DFT (r2SCAN) predicts that a Zn atom (bonded to 4 O; 3.70 Å from the defect) at an O vacancy (charge 0; the missing O was bonded to 4 Zn; nearest metals Zn at 1.5 Å, Zn at 1.9 Å, Zn at 2.2 Å, Zn at 2.3 Å and Zn at 3.3 Å) in amorphous InZnO_x (In/Zn = 1/3) (remark: such values missed their lab check; a learned potential made the glass; includes a lasting rearrangement of the glass; the sign means little, as η is near 1) has a C_Q(⁶⁷Zn) of 22.3 MHz and an EFG tensor asymmetry of 0.96. RPBE at r2SCAN's lattice gives palladium on a lattice site neighboring hydrogen at an interstitial site in Si (silicon) (Cs-symmetric defect, net charge +1) a H-Si bond distance at the defect in the 64-site cell with one k-point of 1.626 Å. HSE06 on r2SCAN+rVV10 geometries gives layered hexagonal AlN alloyed with Sc (8.33% of the cation sublattice), flat layers imposed (+3% biaxial strain relative to the wurtzite phase's (0001) plane, one Al44Sc4N48 SQS cell) (remark: this method missed its lab check) a calculated energy band gap (counting any defect levels) of 3.96 eV. harmonic transition-state theory on RPBE//rev-vdW-DF2 gives the surface dissociation step SiF2* + * → SiF* + F* on Si/Ti-terminated Ti5Si3(0001) (remark: the program warned about an electronic state; its magnetic state may differ from rev-vdW-DF2's; the barrier may be too low, as DFT didn't follow the whole path) a log₁₀ of the forward rate constant kf (s⁻¹) at 200 °C of 9.5, a log₁₀ of the forward rate constant kf (s⁻¹) at 300 °C of 10.2 and a log₁₀ of the forward rate constant kf (s⁻¹) at 400 °C of 10.7.